Calculated properties

* YW6P4Cl4 (P-1), -1.6% uniaxial strain along [010]: DFT-PBE distance from W to its farthest first-shell neighbor 3.069 Å, average transverse strain 0.254 %
* WMoS3Se (Cm, no. 8), biaxial ε_∥ = +0.75%, (100) plane: r2SCAN+D3(BJ) distance from W to its farthest first-shell neighbor 2.529 Å, lattice strain Δd/d_0 of the (100) planes -0.413 %